First-principles data

Compound & Space group & Theory & Result \\
\hline
hexagonal N6 W5 & P6₃/mcm, No. 193 & r²SCAN & B_0 353 GPa \\
tetragonal Ba5 Bi2 O1 Se1 & P4/mmm, No. 123 & r2SCAN shifted to the HSE06 gap+SOC & theoretical offset of the absorption onset above the band gap 0.12 eV; direct absorption onset at α = 10 μm⁻¹ 1.63 eV; α_direct at λ = 589 nm 21 per μm; theoretical maximum power conversion efficiency of a 0.5 μm thick solar cell from direct absorption 13.1 % \\
CsKMgF4 & I4mm & r²SCAN & average net Bader charge per Cs atom 0.90 e; average net Bader charge per K atom 0.89 e; average net Bader charge per Mg atom 1.79 e; average net Bader charge per F atom -0.90 e \\
cubic Cu3 Nb1 Ni4 O12 & Im3̄, No. 204 & r2SCAN+U & copper 3d density of states at the Fermi energy per eV per copper atom 0.090; nickel 3d density of states at the Fermi energy per eV per nickel atom 0.25; niobium 4d density of states at the Fermi energy per eV per niobium atom 0.030; oxygen 2p density of states at the Fermi energy per eV per oxygen atom 0.21 \\
orthorhombic Ru1 Ti2 Zr1 & Immm, No. 71 & r²SCAN & C44 74.2 GPa; C55 70.9 GPa; C66 56.9 GPa \\
orthorhombic Ga1 Mn2 Zn5 & Pbam, No. 55 & r²SCAN & B_0 93 GPa \\
tetragonal Mg3 Sc4 & I4/mmm, No. 139 & r²SCAN & magnetic moment per atom 0.00 μB/atom \\
Ca2MnAl2Si3O12(OH) & P21/m & r2SCAN+U & conduction-band effective mass at 3° from [101] 6.9 m_0; electron effective mass along b 19 m_0 \\
orthorhombic Co3 F8 Zn1 & C222, No. 21 & r2SCAN+U shifted to the HSE06 gap & direct absorption onset at α = 1 μm⁻¹ 5.14 eV; theoretical offset of the absorption onset above the band gap 0.24 eV; direct absorption onset at α = 10 μm⁻¹ 7.14 eV; α_direct at λ = 589 nm 0.00 per μm; theoretical maximum power conversion efficiency of a 0.5 μm thick solar cell from direct absorption 0.0 % \\
orthorhombic P3 Si1 Sn1 & Pnma, No. 62 & r²SCAN & C44 34.5 GPa; C55 24.3 GPa; C66 34.9 GPa \\
La2RhPd3As4 & P-4m2 & r²SCAN & plasma frequency ω_p 3.50 eV; Fermi velocity v_F (rms) 4.74 ×10⁵ m/s; product of electrical resistivity ρ and carrier mean free path λ 20.8 ×10⁻¹⁶ Ω m²; ħω_p,min 2.59 eV; largest principal plasma frequency 3.87 eV; ρλ along the most favorable axis 16.2 ×10⁻¹⁶ Ω m² \\
Ca2BiO4 & Fd-3m & r²SCAN & EFG V_zz (Ca) 1.28 ×10²¹ V/m²; asymmetry parameter η of the Ca EFG tensor 0.00; Ca quadrupolar coupling magnitude 1.26 MHz; highest-frequency Ca NQR line 0.270 MHz; EFG V_zz (O) 10.4 ×10²¹ V/m²; asymmetry parameter η of the O EFG tensor 0.00 \\
TiFeAl5 & P4/mmm & r²SCAN & modulus of rigidity 78.7 GPa; Young modulus 191 GPa; Poisson coefficient 0.21; ρ 3.69 g/cm^3; bulk modulus (K) 111 GPa; universal anisotropic index 0.05 \\
monoclinic Ba2 Bi1 Ga11 O20 & Cm, No. 8 & r²SCAN & average Bader volume per Ba atom 24.4 Å^3; average Bader volume per Bi atom 20.8 Å^3; average Bader volume per Ga atom 8.3 Å^3; average Bader volume per O atom 14.3 Å^3 \\
trigonal Br7 Sc3 Se1 & P3m1, No. 156 & r2SCAN+rVV10 & electron eff. mass (ab plane) 1.3 m_0 \\
tetragonal Ce1 I2 O2 Pm1 & P4mm, No. 99 & r2SCAN+rVV10 & 300 K effective density of valence-band states N_V 9.2e+20 cm⁻³; ΔE to next VB (same spin) 2.42 eV; splitting between the highest spin-up and highest spin-down valence states 2.45 eV \\